Calculated properties

1. amorphous In-Ga-Zn oxide (In:Ga:Zn = 2:2:1), O atom (bonded to 1 In, 1 Ga and 1 Zn at 1.82 to 2.11 Å), defect-free, quenched sample 6: HSE06 on r²SCAN geometries (remark: such values missed their lab check; a learned potential made the glass) ¹⁷O quadrupolar coupling constant C_Q -3.25 MHz
2. InGaZnO$_4$ (amorphous, low density, 5.53 g/cm³), O atom (bonded to 1 In, 1 Ga and 1 Zn; 3.95 Å from the defect) at an O vacancy holding one H (charge -1; as H on metal; the missing O was bonded to 3 In and 1 Ga; nearest metals Zn at 1.4 Å, In at 1.8 Å, In at 2.3 Å, Ga at 3.0 Å and Ga at 3.5 Å): r²SCAN (remark: such values missed their lab check; a learned potential made the glass; metals trap two of the electrons, and in HSE06 such forms are almost never as stable as charge +1; includes a lasting rearrangement of the glass) ¹⁷O quadrupolar coupling constant C_Q 4.69 MHz, electric field gradient asymmetry parameter 0.05
3. In-Ga-Zn oxide (amorphous, 5:1:6 metal atomic ratio), O atom (bonded to 2 In and 2 Zn; 2.27 Å from the defect) at interstitial H (charge +1; as a hydroxyl; nearest metals Zn at 2.3 Å, Zn at 2.5 Å, In at 2.5 Å, In at 2.7 Å and In at 2.9 Å): r²SCAN (remark: such values missed their lab check; a learned potential made the glass) ¹⁷O quadrupolar coupling constant C_Q -2.45 MHz, electric field gradient asymmetry parameter 0.09
4. amorphous In-Ga-Zn oxide (In:Ga:Zn = 2:1:2), O atom (bonded to 1 In and 3 Zn; 3.51 Å from the defect) at interstitial H (charge +1; as a hydroxyl; nearest metals Zn at 2.5 Å, Zn at 2.5 Å, Zn at 2.5 Å, In at 2.6 Å and In at 2.7 Å): LAK on r²SCAN geometries (remark: such values missed their lab check; a learned potential made the glass; the structure isn't a minimum in HSE06; the sign means little, as η is near 1) ¹⁷O quadrupolar coupling constant C_Q 1.34 MHz
5. amorphous In-Zn-O with In:Zn = 1:5, O atom (bonded to 1 In and 3 Zn; 2.51 Å from the defect) at an O vacancy holding two H (charge +2; as one H on metal and a hydroxyl; the missing O was bonded to 1 In and 3 Zn; nearest metals Zn at 1.9 Å, Zn at 2.2 Å, In at 2.3 Å, Zn at 2.8 Å and Zn at 3.1 Å): LAK on r²SCAN geometries (remark: such values missed their lab check; a learned potential made the glass; the sign means little, as η is near 1) ¹⁷O quadrupolar coupling constant C_Q 2.48 MHz
6. amorphous In-Ga-Zn oxide (In:Ga:Zn = 3:2:1), O atom (bonded to 1 In and 2 Ga; 2.70 Å from the defect) at an O vacancy holding one H (charge +1; as H on metal; the missing O was bonded to 2 In and 2 Ga; nearest metals In at 2.0 Å, Ga at 2.3 Å, In at 2.3 Å, Ga at 2.4 Å and In at 2.9 Å): HSE06 on r²SCAN geometries (remark: such values missed their lab check; a learned potential made the glass; the sign means little, as η is near 1) ¹⁷O quadrupolar coupling constant C_Q 4.94 MHz
7. amorphous Ga-Zn-O with Ga:Zn = 2:1, O atom (bonded to 1 Ga and 2 Zn at 1.82 to 1.96 Å), defect-free, quenched sample 2: HSE06 on r²SCAN geometries (remark: such values missed their lab check; a learned potential made the glass) ¹⁷O quadrupolar coupling constant C_Q 6.19 MHz
8. amorphous In-Ga-Zn oxide (In:Ga:Zn = 1:2:1), O atom (bonded to 1 Ga and 2 Zn; 3.72 Å from the defect) at interstitial H (charge +1; as a hydroxyl; nearest metals Zn at 2.5 Å, Zn at 2.5 Å, Zn at 2.5 Å, Ga at 3.2 Å and Ga at 3.2 Å): HSE06 on r²SCAN geometries (remark: such values missed their lab check; a learned potential made the glass) ¹⁷O quadrupolar coupling constant C_Q 3.21 MHz
9. In-Ga-Zn oxide (amorphous, 5:1:3 metal atomic ratio), O atom (bonded to 2 In and 1 Ga; 2.54 Å from the defect) at an O vacancy (charge +2; the missing O was bonded to 3 In; nearest metals In at 2.1 Å, In at 2.4 Å, In at 2.5 Å, Ga at 3.1 Å and Zn at 3.5 Å): HSE06 on r²SCAN geometries (remark: such values missed their lab check; a learned potential made the glass) ¹⁷O quadrupolar coupling constant C_Q 3.50 MHz
10. amorphous In-Ga-Zn oxide (In:Ga:Zn = 4:2:3), O atom (bonded to 3 In and 1 Ga at 1.92 to 2.24 Å), defect-free, quenched sample 3: LAK on r²SCAN geometries (remark: such values missed their lab check; a learned potential made the glass) ¹⁷O quadrupolar coupling constant C_Q 1.64 MHz
11. In-Ga-Zn oxide (amorphous, 1:3:2 metal atomic ratio), O atom (bonded to 2 Ga and 1 Zn at 1.82 to 1.96 Å), defect-free, quenched sample 7: r²SCAN with semicore states (remark: such values missed their lab check; a learned potential made the glass) ¹⁷O quadrupolar coupling constant C_Q 5.79 MHz
12. amorphous In-Zn-O with In:Zn = 1:1, O atom (bonded to 3 In and 1 Zn; 3.83 Å from the defect) (the higher in coupling of 2 such) at an O vacancy (charge +2; the missing O was bonded to 4 In; nearest metals In at 1.8 Å, In at 2.3 Å, In at 2.7 Å, In at 2.7 Å and In at 3.4 Å): LAK on r²SCAN geometries (remark: such values missed their lab check; a learned potential made the glass; the structure isn't a minimum in HSE06; includes a lasting rearrangement of the glass; the sign means little, as η is near 1) ¹⁷O quadrupolar coupling constant C_Q -1.95 MHz